Simulation summary

Compound  Symmetry  Case  Functional  Remark  Result
quartz-type AlAsO4  -  -  PBEsol  doubtful  directionally averaged hole effective mass (harmonic mean) 4.006 mₑ
YTaBr7Cl  #1  +2.4% biaxial strain in the (100) plane  optB88-vdW  doubtful  average electron effective mass 1.89 mₑ